Relaxed structures from a DFT study of Mo on Si's site at the C core of the basal 90° Shockley partial in SiC (P63mc)

They can include metastable forms and reference structures, such as a clean host or a free molecule. Learned potentials proposed many of the starting structures, and made any amorphous part.

The defect in the dipole's cell (C448MoSi447, charge +2), relaxed in r2SCAN:
896
Lattice="19.5527 -20.1928 -1.5565 17.7566 20.1928 1.5522 0 0 12.3107" pbc="T T T"
Si 8.983 -2.392 -0.178
C 8.892 -5.503 -0.061
C 17.577 -17.965 -0.017
Si 19.361 -17.339 -0.013
C 19.454 -15.449 -0.014
Si 15.936 -14.794 -0.013
Si 21.237 -14.819 -0.014
C 15.97 -12.905 -0.013
C 21.283 -12.922 -0.015
Si 14.205 -12.275 -0.013
Si 19.509 -12.285 -0.014
Si 24.853 -12.305 -0.021
C 14.205 -10.401 -0.013
C 19.521 -10.396 -0.012
C 24.866 -10.4 -0.015
Si 12.43 -9.792 -0.014
Si 17.742 -9.764 -0.012
Si 23.083 -9.753 -0.013
Si 28.434 -9.758 -0.016
C 12.413 -7.917 -0.018
C 17.722 -7.873 -0.01
C 23.076 -7.846 -0.01
C 28.442 -7.832 -0.01
Si 8.886 -7.359 -0.034
Si 14.174 -7.284 -0.011
Si 19.491 -7.24 -0.009
Si 24.858 -7.197 -0.009
Si 30.234 -7.205 -0.018
C 14.132 -5.406 -0.008
C 19.437 -5.351 -0.007
C 24.829 -5.287 -0.004
C 30.26 -5.289 -0.022
Si 10.652 -4.892 -0.017
Si 5.403 -4.833 -0.017
Si 15.879 -4.749 -0.006
Si 21.203 -4.706 -0.009
Si 32.079 -4.69 -0.013
Si 26.618 -4.618 0.03
C 10.655 -3.056 -0.006
C 5.476 -2.916 -0.013
C 15.776 -2.857 0.002
C 21.087 -2.811 -0.011
C 32.162 -2.784 -0.018
Si 3.743 -2.289 0.005
Si 13.996 -2.256 0.005
Si 19.268 -2.198 -0.005
Si 24.642 -2.116 0.012
Si 30.372 -2.108 -0.03
C 3.961 -0.381 0.036
C 13.786 -0.366 0.029
C 19.057 -0.312 -0.002
C 36.007 -0.305 -0.01
C 26.563 -2.684 0.091
Si 12.001 0.231 0.072
Mo 5.912 0.196 0.179
Si 27.169 0.538 0.369
Si 9.43 0.203 1.216
C 8.086 -3.032 1.371
Si 25.078 0.535 1.404
C 8.973 2.091 1.421
C 20.228 -17.98 1.529
Si 22.025 -17.355 1.54
C 22.119 -15.466 1.525
C 16.805 -15.432 1.524
Si 18.58 -14.805 1.524
Si 23.914 -14.845 1.525
C 13.326 -12.882 1.527
C 18.623 -12.912 1.525
C 23.954 -12.941 1.518
Si 16.855 -12.28 1.525
Si 22.176 -12.292 1.523
C 11.55 -10.41 1.526
C 16.86 -10.398 1.526
C 22.192 -10.395 1.526
C 27.54 -10.409 1.522
Si 9.774 -9.81 1.524
Si 15.085 -9.777 1.527
Si 20.408 -9.76 1.527
Si 25.761 -9.752 1.524
C 9.766 -7.942 1.512
C 15.064 -7.893 1.526
C 20.392 -7.862 1.529
C 25.762 -7.833 1.529
Si 11.534 -7.33 1.526
Si 16.826 -7.257 1.529
Si 22.168 -7.224 1.529
Si 27.549 -7.187 1.534
C 6.259 -5.453 1.517
C 11.512 -5.466 1.53
C 16.774 -5.371 1.532
C 22.119 -5.331 1.531
C 27.557 -5.268 1.546
Si 8.038 -4.891 1.462
Si 13.248 -4.79 1.531
Si 18.529 -4.726 1.532
Si 23.892 -4.675 1.533
Si 29.383 -4.656 1.531
C 2.878 -2.879 1.546
C 13.172 -2.897 1.543
C 18.414 -2.833 1.535
C 23.776 -2.782 1.535
C 29.454 -2.759 1.532
Si 6.389 -2.403 1.532
Si 11.408 -2.317 1.53
Si 16.614 -2.217 1.543
Si 21.939 -2.175 1.533
Si 33.112 -2.174 1.525
C 1.334 -0.321 1.546
C 21.693 -0.293 1.53
C 33.358 -0.281 1.498
Si 19.895 0.328 1.541
Si 35.154 0.337 1.521
Si 29.923 0.395 1.522
C 3.346 2.191 1.546
C 19.726 2.221 1.542
Si 10.772 2.762 1.522
Si 16.16 2.823 1.547
Si 21.471 2.865 1.54
Si 31.855 2.895 1.542
C 5.251 4.694 1.528
C 10.691 4.66 1.532
C 16.07 4.713 1.543
C 21.397 4.75 1.545
C 31.92 4.78 1.541
Si 7.063 5.315 1.511
Si 12.479 5.32 1.541
Si 17.842 5.355 1.543
Si 28.425 5.458 1.547
C 7.078 7.228 1.526
C 12.445 7.227 1.541
C 17.799 7.251 1.543
C 23.119 7.284 1.547
C 28.426 7.323 1.542
Si 10.659 7.859 1.539
Si 16.015 7.87 1.543
Si 21.342 7.885 1.544
Si 26.651 7.914 1.548
C 10.659 9.773 1.541
C 16.007 9.765 1.543
C 21.329 9.766 1.542
C 26.644 9.778 1.538
Si 14.23 10.402 1.543
Si 19.557 10.393 1.543
Si 24.868 10.38 1.54
C 14.251 12.309 1.546
C 19.57 12.287 1.543
C 24.867 12.253 1.535
Si 16.038 12.927 1.545
Si 21.344 12.89 1.541
C 16.093 14.823 1.547
C 21.385 14.781 1.542
Si 17.884 15.444 1.547
Si 16.247 17.992 1.549
Si 27.659 -2.093 1.606
C 11.164 -0.423 1.597
C 16.392 -0.331 1.559
Si 3.118 0.309 1.587
Si 14.576 0.285 1.585
C 14.385 2.178 1.552
C 30.082 2.288 1.557
C 24.911 2.387 1.551
Si 5.152 2.814 1.576
Si 26.662 2.991 1.601
C 26.665 4.848 1.573
Si 23.148 5.403 1.551
C 18.001 17.344 1.551
C 28.155 -0.239 1.736
C 6.886 -0.526 1.83
C 8.321 -0.551 2.521
Si 8.836 -2.385 2.926
Si 8.886 -7.347 3.048
C 8.882 -5.48 3.024
Si 24.682 -2.119 3.044
C 24.41 -0.237 3.001
C 30.818 -0.249 3.013
Si 22.554 0.36 3.049
Si 32.559 0.361 3.05
Si 7.953 2.733 2.979
C 7.957 4.643 3.027
C 17.573 -17.964 3.062
Si 19.358 -17.337 3.066
C 19.451 -15.448 3.064
Si 15.946 -14.78 3.065
Si 21.235 -14.817 3.064
C 15.977 -12.897 3.065
C 21.282 -12.92 3.062
Si 14.208 -12.277 3.067
Si 19.508 -12.285 3.064
Si 24.856 -12.307 3.057
C 14.207 -10.404 3.066
C 19.52 -10.396 3.066
C 24.867 -10.4 3.062
Si 12.433 -9.797 3.065
Si 17.741 -9.766 3.066
Si 23.084 -9.754 3.065
Si 28.434 -9.758 3.064
C 12.419 -7.927 3.061
C 17.72 -7.874 3.068
C 23.077 -7.846 3.067
C 28.442 -7.831 3.073
Si 14.176 -7.286 3.064
Si 19.49 -7.241 3.068
Si 24.858 -7.198 3.068
Si 30.234 -7.205 3.075
C 14.135 -5.407 3.066
C 19.435 -5.352 3.071
C 24.832 -5.29 3.069
C 30.262 -5.289 3.083
Si 5.41 -4.827 3.067
Si 10.629 -4.843 3.054
Si 15.878 -4.747 3.072
Si 21.2 -4.708 3.07
Si 32.085 -4.697 3.073
Si 26.621 -4.62 3.075
C 5.5 -2.93 3.073
C 10.59 -2.946 3.062
C 15.773 -2.853 3.079
C 21.08 -2.816 3.071
C 32.181 -2.802 3.076
C 26.571 -2.688 3.078
Si 3.781 -2.254 3.079
Si 13.987 -2.25 3.088
Si 19.266 -2.199 3.075
Si 30.409 -2.112 3.068
C 3.987 -0.35 3.097
C 13.701 -0.366 3.143
C 19.046 -0.315 3.073
C 35.998 -0.303 3.071
Si 0.491 0.323 3.094
Si 17.25 0.311 3.087
C 6.069 2.14 3.068
C 11.667 2.119 3.09
C 17.072 2.204 3.083
C 22.354 2.247 3.081
C 32.709 2.255 3.074
C 27.526 2.377 3.147
Si 13.464 2.785 3.092
Si 18.828 2.844 3.079
Si 24.071 2.93 3.101
Si 34.48 2.873 3.073
Si 29.275 2.999 3.091
C 13.38 4.681 3.082
C 18.742 4.731 3.081
C 24.031 4.802 3.1
C 29.299 4.852 3.082
Si 9.767 5.286 3.067
Si 15.163 5.337 3.083
Si 20.502 5.373 3.082
Si 25.783 5.444 3.107
Si 31.068 5.437 3.08
C 9.76 7.209 3.075
C 15.123 7.239 3.082
C 20.464 7.263 3.082
C 25.77 7.312 3.091
Si 7.981 7.868 3.07
Si 13.337 7.863 3.082
Si 18.684 7.877 3.082
Si 23.994 7.902 3.086
Si 29.31 7.918 3.082
C 13.332 9.767 3.082
C 18.672 9.766 3.082
C 23.984 9.772 3.08
Si 11.554 10.421 3.081
Si 16.898 10.397 3.082
Si 22.211 10.387 3.081
C 11.568 12.343 3.084
C 16.917 12.297 3.083
C 22.217 12.272 3.079
Si 18.696 12.912 3.083
Si 23.991 12.86 3.075
Si 13.365 12.951 3.083
C 18.749 14.805 3.085
C 13.41 14.851 3.084
Si 20.529 15.413 3.088
Si 15.217 15.465 3.085
C 15.326 17.365 3.086
Si 18.895 17.971 3.094
Si 11.832 0.22 3.195
Si 5.767 0.268 3.183
Si 27.873 0.565 3.441
Si 8.363 0.218 4.325
C 8.061 -3.01 4.505
Si 29.967 0.541 4.471
C 8.799 2.081 4.506
C 20.228 -17.978 4.602
Si 22.027 -17.353 4.605
C 22.118 -15.464 4.6
C 16.803 -15.434 4.603
Si 18.579 -14.806 4.604
Si 23.914 -14.841 4.595
C 13.323 -12.889 4.606
C 18.623 -12.912 4.604
C 23.953 -12.938 4.596
Si 16.855 -12.28 4.605
Si 22.176 -12.29 4.6
C 11.551 -10.41 4.604
C 16.86 -10.397 4.606
C 22.191 -10.394 4.603
C 27.539 -10.41 4.599
Si 9.775 -9.811 4.599
Si 15.085 -9.775 4.605
Si 20.408 -9.759 4.605
Si 25.761 -9.751 4.602
C 9.767 -7.945 4.586
C 15.063 -7.891 4.605
C 20.393 -7.86 4.607
C 25.761 -7.831 4.607
Si 11.532 -7.328 4.592
Si 16.826 -7.256 4.607
Si 22.17 -7.221 4.607
Si 27.544 -7.177 4.612
C 6.258 -5.46 4.598
C 11.511 -5.461 4.586
C 16.773 -5.371 4.61
C 22.126 -5.325 4.608
C 27.534 -5.244 4.625
Si 8.025 -4.876 4.562
Si 13.254 -4.801 4.606
Si 18.528 -4.726 4.61
Si 23.904 -4.668 4.606
Si 29.337 -4.604 4.608
C 2.892 -2.864 4.617
C 13.187 -2.919 4.617
C 18.412 -2.834 4.614
C 23.81 -2.766 4.599
C 29.337 -2.631 4.604
Si 11.426 -2.369 4.634
Si 6.383 -2.304 4.615
Si 16.616 -2.218 4.619
Si 21.951 -2.172 4.603
Si 33.123 -2.175 4.607
C 1.362 -0.318 4.633
C 16.407 -0.331 4.625
C 21.694 -0.293 4.58
C 33.359 -0.282 4.604
Si 14.602 0.287 4.644
Si 19.894 0.328 4.602
Si 35.152 0.338 4.614
Si 25.118 0.387 4.599
C 3.366 2.189 4.63
C 14.4 2.18 4.625
C 19.721 2.22 4.617
C 24.958 2.285 4.632
C 30.14 2.391 4.62
Si 10.697 2.691 4.603
Si 5.193 2.796 4.636
Si 16.167 2.825 4.622
Si 21.464 2.865 4.617
Si 31.888 2.937 4.615
C 10.658 4.62 4.611
C 5.256 4.69 4.615
C 16.074 4.714 4.62
C 21.394 4.751 4.621
C 26.662 4.834 4.648
C 31.94 4.809 4.617
Si 7.066 5.302 4.59
Si 12.46 5.3 4.617
Si 17.844 5.357 4.62
Si 23.141 5.416 4.627
Si 28.425 5.447 4.63
C 7.081 7.222 4.604
C 12.437 7.216 4.618
C 17.8 7.252 4.62
C 23.115 7.292 4.624
C 28.426 7.316 4.623
Si 10.656 7.859 4.615
Si 16.016 7.871 4.62
Si 21.34 7.889 4.622
Si 26.652 7.913 4.626
C 10.658 9.773 4.618
C 16.007 9.766 4.62
C 21.328 9.768 4.62
C 26.644 9.776 4.616
Si 14.23 10.405 4.62
Si 19.557 10.394 4.621
Si 24.87 10.381 4.618
C 14.25 12.312 4.622
C 19.571 12.287 4.621
C 24.868 12.256 4.613
Si 16.038 12.928 4.622
Si 21.346 12.892 4.62
C 16.093 14.824 4.624
C 21.39 14.781 4.621
Si 17.885 15.446 4.626
C 18 17.348 4.631
Si 16.245 17.993 4.628
Si 27.378 -2.064 4.673
C 6.605 -0.401 4.692
Si 3.173 0.301 4.663
Si 26.668 2.973 4.675
C 11.028 -0.538 4.845
C 26.893 -0.232 4.797
C 9.489 -0.558 5.536
Si 8.984 -2.391 5.979
C 17.576 -17.965 6.137
Si 19.36 -17.338 6.139
C 19.453 -15.448 6.141
Si 15.936 -14.794 6.142
Si 21.236 -14.818 6.139
C 15.97 -12.905 6.143
C 21.283 -12.92 6.14
Si 14.205 -12.275 6.143
Si 19.509 -12.285 6.142
Si 24.854 -12.305 6.134
C 14.205 -10.401 6.143
C 19.521 -10.395 6.143
C 24.866 -10.399 6.14
Si 12.43 -9.792 6.142
Si 17.742 -9.764 6.144
Si 23.083 -9.753 6.142
Si 28.434 -9.758 6.139
C 12.413 -7.917 6.139
C 17.721 -7.873 6.145
C 23.076 -7.845 6.145
C 28.442 -7.832 6.146
Si 8.885 -7.358 6.122
Si 14.174 -7.285 6.145
Si 19.491 -7.24 6.146
Si 24.858 -7.197 6.146
Si 30.234 -7.205 6.137
C 8.892 -5.505 6.097
C 14.132 -5.406 6.149
C 19.437 -5.351 6.148
C 30.26 -5.289 6.133
Si 10.65 -4.893 6.14
Si 5.407 -4.818 6.134
Si 21.203 -4.706 6.147
Si 32.078 -4.689 6.142
C 5.49 -2.924 6.136
C 21.087 -2.811 6.144
C 32.162 -2.784 6.137
Si 30.372 -2.108 6.125
C 24.234 -0.261 6.103
C 36.011 -0.304 6.145
C 30.641 -0.216 6.077
Si 22.49 0.351 6.129
Si 32.491 0.372 6.121
C 11.691 2.12 6.145
Si 7.958 2.731 6.093
C 7.959 4.646 6.126
Si 9.765 5.289 6.145
Si 7.981 7.868 6.146
C 24.829 -5.286 6.152
Si 15.878 -4.749 6.151
Si 26.618 -4.618 6.186
C 10.657 -3.059 6.152
C 15.776 -2.857 6.158
C 26.563 -2.684 6.246
Si 13.996 -2.256 6.162
Si 3.786 -2.242 6.162
Si 19.268 -2.198 6.151
Si 24.641 -2.116 6.167
C 13.787 -0.367 6.186
C 4.055 -0.346 6.219
C 19.057 -0.313 6.153
Si 12 0.228 6.231
Si 0.492 0.324 6.16
Si 17.245 0.311 6.167
C 6.099 2.141 6.183
C 17.07 2.204 6.163
C 22.346 2.246 6.152
C 32.697 2.257 6.153
C 27.514 2.354 6.226
Si 13.474 2.797 6.155
Si 18.829 2.841 6.159
Si 24.066 2.934 6.154
Si 29.266 2.947 6.174
Si 34.475 2.87 6.154
C 13.384 4.688 6.156
C 18.742 4.729 6.16
C 24.028 4.804 6.159
C 29.293 4.82 6.168
Si 15.165 5.34 6.157
Si 20.503 5.372 6.16
Si 25.782 5.442 6.18
Si 31.062 5.425 6.158
C 9.76 7.211 6.152
C 15.125 7.241 6.158
C 20.464 7.262 6.16
C 25.77 7.311 6.167
Si 13.337 7.862 6.156
Si 18.684 7.877 6.16
Si 23.994 7.901 6.163
Si 29.31 7.919 6.159
C 13.334 9.765 6.157
C 18.672 9.766 6.159
C 23.984 9.771 6.157
Si 11.556 10.416 6.158
Si 16.898 10.398 6.16
Si 22.211 10.387 6.158
C 11.574 12.332 6.162
C 16.918 12.298 6.161
C 22.218 12.27 6.157
Si 13.368 12.948 6.163
Si 18.698 12.915 6.16
Si 23.991 12.86 6.153
C 13.416 14.848 6.166
C 18.753 14.809 6.162
Si 20.535 15.425 6.162
Si 15.22 15.464 6.164
C 15.333 17.364 6.167
Si 18.908 17.977 6.171
Si 5.922 0.251 6.272
Si 27.169 0.538 6.525
Si 9.421 0.21 7.364
C 8.073 -3.026 7.524
Si 8.033 -4.882 7.615
Si 25.078 0.535 7.559
C 8.97 2.097 7.571
C 20.225 -17.98 7.682
Si 22.022 -17.353 7.677
C 22.117 -15.465 7.68
C 16.805 -15.432 7.68
Si 18.579 -14.805 7.679
Si 23.912 -14.843 7.669
C 13.326 -12.882 7.682
C 18.623 -12.912 7.68
C 23.954 -12.94 7.676
Si 16.855 -12.28 7.68
Si 22.176 -12.291 7.679
C 11.549 -10.41 7.682
C 16.86 -10.398 7.681
C 22.191 -10.395 7.681
C 27.54 -10.409 7.677
Si 9.774 -9.81 7.68
Si 15.085 -9.777 7.682
Si 20.408 -9.76 7.682
Si 25.761 -9.752 7.679
C 9.765 -7.941 7.669
C 15.064 -7.893 7.682
C 20.392 -7.862 7.685
C 25.762 -7.833 7.684
Si 11.533 -7.329 7.683
Si 16.826 -7.257 7.685
Si 22.168 -7.224 7.684
Si 27.549 -7.186 7.689
C 6.257 -5.455 7.671
C 11.511 -5.464 7.688
C 16.774 -5.371 7.688
C 22.119 -5.331 7.687
C 27.557 -5.268 7.701
Si 13.247 -4.79 7.687
Si 18.529 -4.726 7.688
Si 23.892 -4.675 7.688
Si 29.383 -4.655 7.687
C 2.885 -2.872 7.69
C 13.17 -2.896 7.701
C 18.414 -2.833 7.69
C 23.776 -2.782 7.691
C 29.454 -2.759 7.687
Si 6.376 -2.367 7.676
Si 11.403 -2.314 7.686
Si 16.615 -2.217 7.698
Si 21.94 -2.175 7.688
Si 33.112 -2.174 7.679
C 1.341 -0.318 7.7
C 16.394 -0.331 7.715
C 21.693 -0.293 7.686
C 33.357 -0.281 7.652
Si 3.137 0.306 7.706
Si 14.578 0.286 7.74
Si 19.896 0.328 7.696
Si 35.153 0.337 7.673
Si 29.923 0.395 7.678
C 3.35 2.194 7.701
C 14.386 2.178 7.706
C 19.726 2.221 7.698
C 30.082 2.288 7.712
C 24.911 2.387 7.706
Si 5.171 2.807 7.687
Si 10.763 2.764 7.672
Si 16.16 2.823 7.701
Si 21.471 2.865 7.695
Si 31.855 2.895 7.697
C 5.249 4.698 7.69
C 10.691 4.662 7.687
C 16.07 4.713 7.698
C 21.397 4.75 7.7
C 26.665 4.847 7.728
C 31.92 4.78 7.697
Si 7.058 5.316 7.661
Si 12.477 5.32 7.695
Si 17.842 5.356 7.698
Si 23.148 5.403 7.706
Si 28.425 5.458 7.702
C 7.078 7.23 7.681
C 12.445 7.228 7.696
C 17.799 7.251 7.698
C 23.119 7.284 7.702
C 28.426 7.323 7.697
Si 10.658 7.858 7.692
Si 16.015 7.87 7.698
Si 21.343 7.886 7.699
Si 26.651 7.914 7.703
C 10.658 9.773 7.696
C 16.007 9.765 7.698
C 21.329 9.766 7.697
C 26.644 9.778 7.694
Si 14.23 10.403 7.698
Si 19.558 10.394 7.698
Si 24.868 10.38 7.695
C 14.251 12.309 7.701
C 19.572 12.287 7.698
C 24.867 12.252 7.69
Si 16.038 12.928 7.7
Si 21.346 12.894 7.696
C 16.095 14.824 7.702
C 21.389 14.781 7.697
Si 17.887 15.446 7.702
C 18.004 17.346 7.705
Si 16.25 17.993 7.703
Si 27.659 -2.093 7.761
C 11.159 -0.421 7.756
Si 26.662 2.991 7.756
C 6.755 -0.528 7.916
C 28.155 -0.239 7.891
C 8.273 -0.524 8.634
Si 8.814 -2.362 9.064
Si 7.954 2.737 9.117
C 17.572 -17.965 9.218
Si 19.357 -17.338 9.219
C 19.451 -15.448 9.219
Si 15.947 -14.781 9.22
Si 21.234 -14.817 9.217
C 15.977 -12.897 9.221
C 21.282 -12.921 9.218
Si 14.208 -12.277 9.222
Si 19.508 -12.285 9.22
Si 24.855 -12.307 9.212
C 14.207 -10.404 9.222
C 19.521 -10.396 9.221
C 24.867 -10.4 9.218
Si 12.433 -9.797 9.22
Si 17.741 -9.766 9.222
Si 23.084 -9.754 9.22
Si 28.434 -9.758 9.219
C 12.42 -7.926 9.216
C 17.721 -7.874 9.223
C 23.077 -7.846 9.223
C 28.442 -7.831 9.228
Si 8.885 -7.345 9.203
Si 14.176 -7.285 9.22
Si 19.49 -7.241 9.224
Si 24.859 -7.198 9.223
Si 30.234 -7.205 9.23
C 8.879 -5.476 9.179
C 14.135 -5.406 9.222
C 19.436 -5.352 9.226
C 24.832 -5.29 9.224
C 30.262 -5.289 9.238
Si 5.403 -4.834 9.216
Si 10.623 -4.836 9.208
Si 15.878 -4.747 9.227
Si 21.201 -4.708 9.225
Si 32.085 -4.697 9.228
Si 26.621 -4.62 9.23
C 5.486 -2.942 9.22
C 10.574 -2.936 9.217
C 15.772 -2.853 9.235
C 21.081 -2.816 9.226
C 32.182 -2.802 9.231
C 26.571 -2.688 9.233
Si 3.771 -2.258 9.226
Si 13.986 -2.249 9.243
Si 19.266 -2.199 9.23
Si 24.682 -2.119 9.199
Si 30.409 -2.112 9.223
C 19.047 -0.315 9.229
C 35.993 -0.303 9.224
C 24.41 -0.237 9.156
C 30.818 -0.249 9.168
Si 0.482 0.324 9.233
Si 5.741 0.26 9.245
Si 17.251 0.312 9.242
Si 22.554 0.36 9.204
Si 32.559 0.361 9.204
C 6.07 2.128 9.22
C 11.67 2.122 9.242
C 17.072 2.205 9.238
C 22.354 2.247 9.237
C 32.709 2.255 9.229
Si 13.466 2.787 9.245
Si 18.829 2.844 9.235
Si 34.48 2.872 9.228
Si 29.275 2.999 9.247
C 7.956 4.644 9.18
C 13.381 4.683 9.236
C 18.742 4.731 9.236
C 29.3 4.851 9.237
Si 9.767 5.287 9.219
Si 15.164 5.338 9.237
Si 20.503 5.373 9.238
Si 31.068 5.436 9.236
C 9.759 7.209 9.23
C 15.124 7.24 9.237
C 20.464 7.263 9.238
C 25.77 7.312 9.246
Si 7.981 7.868 9.223
Si 13.337 7.864 9.236
Si 18.684 7.877 9.236
Si 23.994 7.902 9.241
Si 29.31 7.918 9.237
C 13.333 9.768 9.237
C 18.672 9.765 9.236
C 23.984 9.772 9.235
Si 11.554 10.421 9.236
Si 16.898 10.398 9.237
Si 22.211 10.387 9.235
C 11.568 12.343 9.239
C 16.918 12.297 9.238
C 22.217 12.271 9.234
Si 18.697 12.914 9.237
Si 23.99 12.862 9.228
Si 13.365 12.951 9.238
C 18.751 14.807 9.239
C 13.41 14.851 9.239
Si 20.532 15.421 9.235
Si 15.217 15.465 9.24
C 15.326 17.365 9.239
Si 18.902 17.976 9.244
C 3.97 -0.354 9.254
C 13.703 -0.365 9.299
Si 11.836 0.223 9.343
C 27.526 2.377 9.303
Si 24.071 2.93 9.256
C 24.031 4.802 9.256
Si 25.783 5.444 9.262
Si 27.873 0.565 9.596
Si 8.404 0.248 10.436
Si 29.968 0.54 10.627
Si 23.911 -14.842 10.748
C 9.767 -7.944 10.74
Si 11.532 -7.326 10.746
C 11.509 -5.458 10.74
Si 8.024 -4.878 10.716
C 8.053 -2.999 10.659
C 21.694 -0.293 10.735
C 8.809 2.095 10.652
Si 5.17 2.798 10.742
Si 7.068 5.302 10.739
C 20.227 -17.98 10.757
Si 22.021 -17.352 10.759
C 22.117 -15.466 10.755
C 16.803 -15.435 10.759
Si 18.579 -14.807 10.759
C 13.323 -12.889 10.761
C 18.623 -12.913 10.759
C 23.954 -12.941 10.751
Si 16.855 -12.28 10.761
Si 22.176 -12.291 10.756
C 11.55 -10.41 10.759
C 16.86 -10.397 10.761
C 22.192 -10.395 10.758
C 27.539 -10.411 10.754
Si 9.775 -9.811 10.754
Si 15.085 -9.775 10.76
Si 20.408 -9.759 10.76
Si 25.761 -9.751 10.757
C 15.064 -7.891 10.76
C 20.394 -7.86 10.762
C 25.761 -7.831 10.762
Si 16.826 -7.256 10.762
Si 22.17 -7.222 10.762
Si 27.544 -7.177 10.768
C 6.255 -5.457 10.754
C 16.773 -5.371 10.765
C 22.126 -5.326 10.764
C 27.534 -5.244 10.78
Si 13.253 -4.8 10.76
Si 18.529 -4.726 10.766
Si 23.904 -4.668 10.762
Si 29.337 -4.604 10.763
C 2.878 -2.875 10.764
C 13.183 -2.917 10.771
C 18.413 -2.834 10.769
C 23.81 -2.766 10.754
C 29.337 -2.631 10.759
Si 6.359 -2.364 10.753
Si 11.422 -2.367 10.783
Si 16.616 -2.217 10.773
Si 21.951 -2.173 10.758
Si 33.122 -2.175 10.762
Si 27.378 -2.064 10.828
C 6.594 -0.412 10.817
C 1.337 -0.32 10.781
C 16.407 -0.331 10.781
C 33.358 -0.283 10.76
Si 3.128 0.306 10.775
Si 14.603 0.288 10.798
Si 19.894 0.328 10.758
Si 35.151 0.338 10.768
Si 25.118 0.387 10.755
C 3.356 2.188 10.78
C 14.401 2.181 10.78
C 19.721 2.22 10.772
C 24.958 2.285 10.787
C 30.14 2.39 10.775
Si 10.715 2.701 10.754
Si 16.168 2.826 10.777
Si 21.464 2.865 10.773
Si 31.888 2.937 10.771
Si 26.668 2.973 10.83
C 10.662 4.625 10.766
C 5.256 4.685 10.77
C 16.074 4.715 10.775
C 21.394 4.751 10.776
C 26.662 4.834 10.804
C 31.94 4.809 10.772
Si 12.464 5.303 10.771
Si 17.844 5.357 10.775
Si 23.141 5.416 10.782
Si 28.425 5.447 10.786
C 7.081 7.22 10.759
C 12.438 7.218 10.773
C 17.801 7.252 10.776
C 23.115 7.292 10.779
C 28.426 7.316 10.778
Si 10.657 7.86 10.769
Si 16.016 7.871 10.775
Si 21.34 7.889 10.777
Si 26.652 7.913 10.782
C 10.658 9.773 10.773
C 16.007 9.766 10.775
C 21.327 9.768 10.775
C 26.644 9.776 10.772
Si 14.23 10.405 10.775
Si 19.556 10.393 10.775
Si 24.869 10.382 10.773
C 14.25 12.312 10.777
C 19.57 12.286 10.776
C 24.867 12.258 10.768
Si 16.038 12.928 10.777
Si 21.344 12.889 10.773
C 16.093 14.824 10.778
C 21.385 14.776 10.774
Si 17.884 15.446 10.777
C 17.998 17.347 10.781
Si 16.243 17.993 10.78
C 11.022 -0.533 10.996
C 26.893 -0.232 10.953
C 9.479 -0.555 11.682
C 30.641 -0.216 12.233
Si 8.014 2.753 12.247
C 24.234 -0.261 12.259
Si 0.483 0.324 12.315
Si 17.246 0.311 12.323
Si 22.49 0.351 12.285
Si 32.492 0.371 12.278
C 11.694 2.122 12.3
C 6.117 2.159 12.328
C 17.07 2.204 12.319
C 22.346 2.246 12.307
C 32.697 2.256 12.308
Si 13.478 2.798 12.311
Si 18.829 2.841 12.315
Si 24.066 2.934 12.31
Si 29.266 2.947 12.33
Si 34.476 2.869 12.31
C 7.965 4.651 12.28
C 13.386 4.689 12.312
C 18.742 4.729 12.315
C 24.028 4.804 12.314
C 29.293 4.82 12.323
Si 9.776 5.294 12.301
Si 15.167 5.341 12.312
Si 20.503 5.372 12.316
Si 25.782 5.442 12.336
Si 31.062 5.425 12.314
C 9.761 7.213 12.307
C 15.125 7.241 12.313
C 20.464 7.263 12.316
C 25.769 7.311 12.322
Si 7.981 7.868 12.301
Si 13.338 7.862 12.311
Si 18.684 7.877 12.315
Si 23.994 7.901 12.318
Si 29.31 7.919 12.314
C 13.334 9.766 12.313
C 18.672 9.765 12.315
C 23.984 9.772 12.313
Si 11.557 10.416 12.313
Si 16.898 10.397 12.315
Si 22.211 10.386 12.313
C 11.574 12.332 12.317
C 16.916 12.297 12.316
C 22.217 12.271 12.312
Si 13.368 12.948 12.318
Si 18.695 12.912 12.315
Si 23.991 12.858 12.309
C 13.416 14.848 12.321
C 18.748 14.806 12.316
Si 20.528 15.413 12.312
Si 15.22 15.464 12.319
C 15.333 17.364 12.321
Si 18.894 17.973 12.321
C 27.514 2.354 12.381
